Y4RhS3 in Cmmm by r²SCAN → intraband plasma frequency 2.93 eV, RMS Fermi velocity 3.43 ×10⁵ m/s, resistivity–mean free path product (ρλ) 21.3 ×10⁻¹⁶ Ω m², lowest plasma frequency ω_p 2.50 eV, ħω_p (max) 3.23 eV, product of resistivity and electron mean free path along the most favourable axis 18.0 ×10⁻¹⁶ Ω m²
PuNiGa in P-62m by r²SCAN → intraband plasma frequency 1.29 eV, RMS Fermi velocity 1.15 ×10⁵ m/s, resistivity–mean free path product (ρλ) 44.7 ×10⁻¹⁶ Ω m², lowest plasma frequency ω_p 0.92 eV, ħω_p (max) 1.82 eV, product of resistivity and electron mean free path along the most favourable axis 25.6 ×10⁻¹⁶ Ω m²
Ca6PdGe2 in P-62m by r²SCAN → intraband plasma frequency 1.48 eV, RMS Fermi velocity 1.58 ×10⁵ m/s, resistivity–mean free path product (ρλ) 39.7 ×10⁻¹⁶ Ω m², lowest plasma frequency ω_p 1.18 eV, ħω_p (max) 1.95 eV, product of resistivity and electron mean free path along the most favourable axis 26.7 ×10⁻¹⁶ Ω m²
LaY2MgAu4 in R-3m by r²SCAN → intraband plasma frequency 3.47 eV, RMS Fermi velocity 4.20 ×10⁵ m/s, resistivity–mean free path product (ρλ) 18.4 ×10⁻¹⁶ Ω m², lowest plasma frequency ω_p 3.34 eV, ħω_p (max) 3.70 eV, product of resistivity and electron mean free path along the most favourable axis 16.8 ×10⁻¹⁶ Ω m²
LaCe2Cu2Al7 in R-3m by r²SCAN → intraband plasma frequency 2.14 eV, RMS Fermi velocity 2.22 ×10⁵ m/s, resistivity–mean free path product (ρλ) 28.4 ×10⁻¹⁶ Ω m², lowest plasma frequency ω_p 2.00 eV, ħω_p (max) 2.21 eV, product of resistivity and electron mean free path along the most favourable axis 26.8 ×10⁻¹⁶ Ω m²
Ca3NiSi3 in C2/m by r²SCAN → intraband plasma frequency 3.07 eV, RMS Fermi velocity 4.27 ×10⁵ m/s, resistivity–mean free path product (ρλ) 23.8 ×10⁻¹⁶ Ω m², lowest plasma frequency ω_p 1.99 eV, ħω_p (max) 4.04 eV, product of resistivity and electron mean free path along the most favourable axis 14.3 ×10⁻¹⁶ Ω m²
Ba2PtAu3 in Pmm2 by r²SCAN → intraband plasma frequency 3.63 eV, RMS Fermi velocity 6.84 ×10⁵ m/s, resistivity–mean free path product (ρλ) 26.7 ×10⁻¹⁶ Ω m², lowest plasma frequency ω_p 2.78 eV, ħω_p (max) 4.17 eV, product of resistivity and electron mean free path along the most favourable axis 19.4 ×10⁻¹⁶ Ω m²
Y6AsN2S2 in C2/m by r²SCAN → intraband plasma frequency 2.98 eV, RMS Fermi velocity 4.26 ×10⁵ m/s, resistivity–mean free path product (ρλ) 25.7 ×10⁻¹⁶ Ω m², lowest plasma frequency ω_p 2.46 eV, ħω_p (max) 3.45 eV, product of resistivity and electron mean free path along the most favourable axis 20.3 ×10⁻¹⁶ Ω m²
VCoAs in P-62m by r²SCAN → intraband plasma frequency 1.32 eV, RMS Fermi velocity 1.24 ×10⁵ m/s, resistivity–mean free path product (ρλ) 43.3 ×10⁻¹⁶ Ω m², lowest plasma frequency ω_p 0.75 eV, ħω_p (max) 2.03 eV, product of resistivity and electron mean free path along the most favourable axis 19.8 ×10⁻¹⁶ Ω m²
TiTaMnFe in F-43m by r²SCAN → intraband plasma frequency 3.52 eV, RMS Fermi velocity 5.20 ×10⁵ m/s, resistivity–mean free path product (ρλ) 22.0 ×10⁻¹⁶ Ω m²
PdCu7 in Fm-3m by r²SCAN → intraband plasma frequency 6.80 eV, RMS Fermi velocity 9.10 ×10⁵ m/s, resistivity–mean free path product (ρλ) 10.4 ×10⁻¹⁶ Ω m²
CsTi3F9 in C2/m by r2SCAN+U → intraband plasma frequency 1.17 eV, RMS Fermi velocity 1.87 ×10⁵ m/s, resistivity–mean free path product (ρλ) 70.7 ×10⁻¹⁶ Ω m², lowest plasma frequency ω_p 0.33 eV, ħω_p (max) 1.87 eV, product of resistivity and electron mean free path along the most favourable axis 29.0 ×10⁻¹⁶ Ω m²